DFT results

With HSE06 hybrid DFT, we obtain for hafnium silicate in No. 113 a calculated VBM–CBM gap of 4.82 eV. Experimentally, HfSiO4 (amorphous) has a band gap of 6.0 eV. Calculations on wurtzite boron phosphide (ε_[0001] = -3.6%, uniaxial) with DFT-LDA yield a calculated VBM–CBM gap of 0.79 eV. Experimentally, unstrained BP (F-43m) has a band gap of 2.0 eV (298 K). With SCAN, we obtain for Ba$_{2}$PdO$_{4}$ in No. 65 a calculated VBM–CBM gap of 0.59 eV. With PBEsol+D3(BJ), we obtain for CsAsTe2 in R3m a calculated VBM–CBM gap of 0.91 eV. Calculations on CdHg2ZnS4 in Cm (-1% uniaxial strain along [100]) with HSE06 hybrid DFT yield a calculated VBM–CBM gap of 1.35 eV. With HSE06 hybrid DFT, we obtain for ordered Ba$_{0.5}$Ca$_{0.5}$Te in No. 123 (cell parameters taken from SrCaTe$_{2}$) a calculated VBM–CBM gap of 2.06 eV. With rev-vdW-DF2, we obtain for La$_{2}$PtS in No. 166 (cell parameters taken from La$_{2}$PtSe) a calculated VBM–CBM gap of 0.00 eV. With SG4, we obtain for BaCuAlSi2 in I-4m2 (+0.8% uniaxial strain along [001]) a calculated VBM–CBM gap of 0.00 eV. With HSE06 hybrid DFT, we obtain for ordered Hf$_{0.5}$Ti$_{1.5}$NbN$_{3}$ in No. 149 (cell parameters taken from HfNb$_{2}$Mo$_{3}$N$_{6}$) a calculated VBM–CBM gap of 0.00 eV. With HSE06 hybrid DFT, we obtain for Sc$_{4}$YAl$_{3}$N$_{8}$ in No. 160 a calculated VBM–CBM gap of 1.26 eV. With HSE06 hybrid DFT, we obtain for CdZnAl4O8 in R3m a calculated VBM–CBM gap of 4.23 eV. With TPSS, we obtain for Sn$_{2}$PbSi$_{5}$ in No. 111 a calculated VBM–CBM gap of 0.00 eV. Calculations on Ge$_{3}$SSe$_{5}$ in No. 156 with TM yield a calculated VBM–CBM gap of 0.00 eV. With optB88-vdW, we obtain for La2S2Te in Immm a calculated VBM–CBM gap of 1.88 eV. With HSE06 hybrid DFT, we obtain for SnGe$_{8}$Pb$_{3}$ in No. 25 (under 1 GPa) a calculated VBM–CBM gap of 0.00 eV. With TASK, we obtain for Sc$_{2}$S$_{2}$Te in No. 164 a calculated VBM–CBM gap of 1.39 eV. With r2SCAN50, we obtain for K2TlInI4 in P2/m a calculated VBM–CBM gap of 5.46 eV. Calculations on cassiterite (tin dioxide) with DFT (PBEsol) yield a calculated VBM–CBM gap of 0.92 eV. Experimentally, it has a band gap of 3.5 eV (n-type electrode). Calculations on SbInO$_{3}$ in No. 161 with HSE06 hybrid DFT yield a calculated VBM–CBM gap of 4.10 eV. Calculations on 1T-silicon ditelluride (+2.4% biaxial strain in (0001), no Poisson relaxation) with M06-SX yield a calculated VBM–CBM gap of 0.00 eV. Calculations on Ga$_{2}$InB$_{2}$P$_{5}$ in No. 8 with SOGGA11 yield a calculated VBM–CBM gap of 0.00 eV. Calculations on Sc$_{3}$PtGa$_{5}$ in No. 189 with WC yield a calculated VBM–CBM gap of 0.00 eV. Calculations on ordered Mg$_{0.4}$Cd$_{0.4}$Hg$_{0.2}$Te in No. 160 ((0001) plane strained biaxially by -3.6%) with GW (G0W0@r2SCAN) yield a calculated VBM–CBM gap of 1.47 eV. Calculations on Cs$_{3}$NbSeTe$_{3}$ in No. 160 with r2SCAN+D3(BJ) yield a calculated VBM–CBM gap of 1.70 eV. Calculations on ordered In$_{0.5}$Al$_{0.5}$P$_{0.5}$As$_{0.5}$ in No. 8 with HSE06 hybrid DFT yield a calculated VBM–CBM gap of 1.86 eV. With HSE06 hybrid DFT, we obtain for MgLi$_{2}$SiTe$_{4}$ in No. 121 a calculated VBM–CBM gap of 2.29 eV. With LAK, we obtain for BaRh$_{2}$GaAs in No. 107 ((100) plane strained biaxially by +0.5%) a calculated VBM–CBM gap of 0.00 eV. Calculations on Li$_{6}$PO$_{5}$I in No. 216 with DSH yield a calculated VBM–CBM gap of 8.61 eV. With HSE06 hybrid DFT, we obtain for RbInS$_{2}$ in No. 140 (cell parameters taken from KInS$_{2}$) a calculated VBM–CBM gap of 3.35 eV. Calculations on SbAs$_{5}$P$_{6}$ in No. 157 with HSE06+D3(BJ) (remark: doubtful: it relaxed to a cell whose proportions differ from the given one's by over 8%) yield a calculated VBM–CBM gap of 0.00 eV. Calculations on In3AlAs2Sb2 in P3m1 (-1% uniaxial strain along [0001]) with r2SCAN meta-GGA yield a calculated VBM–CBM gap of 0.00 eV. Calculations on ordered HgIn$_{0.5}$Al$_{0.5}$I$_{2}$ in No. 1 ((001) plane strained biaxially by +2.25%) with DFT (PBEsol) yield a calculated VBM–CBM gap of 1.58 eV.